First-principles data

When MgCdZn2O4 in P-42m is calculated with r2SCAN, the formation energy is -1.8 eV/atom. We ran SCAN on CuMg2Ba in R3m (remark: doubtful: it includes the strain energy of another functional's geometry) and found that its formation energy is 0.0 eV/atom. When CoVZr in Imma is calculated with MACE-MPA-0 (machine-learned potential), the formation energy is -0.2 eV/atom. We ran HSE06 on Pt5Ge in C2/m and found that its formation energy is -0.2 eV/atom. When MgZr3 in Pmmm is calculated with r2SCAN-L, the formation energy is 0.0 eV/atom. We ran PBEsol+D3(BJ) on Cd3N2 in P6_3/mmc and found that its formation energy is 0.5 eV/atom. Measurements on Cd3N2 (Ia-3) find a formation enthalpy of 39.8 kcal/mol (298 K). When ZrVRu2 in P4/mmm is calculated with optB86b-vdW, the formation energy is -0.3 eV/atom. We ran PBEsol on Nb3TaTi2 in Cmmm and found that its formation energy is 0.0 eV/atom. When TaAg2 in Cmcm is calculated with PBEsol, the formation energy is 0.4 eV/atom. We ran PBEsol on InPtNb in F-43m and found that its formation energy is -0.4 eV/atom. When Co4AlNb in F-43m is calculated with PET-OMat-S (machine-learned potential), the formation energy is -0.2 eV/atom. We ran HSE06 on VHfCN in Pmn2_1 (remark: doubtful: it includes the strain energy of another functional's geometry) and found that its formation energy is -0.8 eV/atom.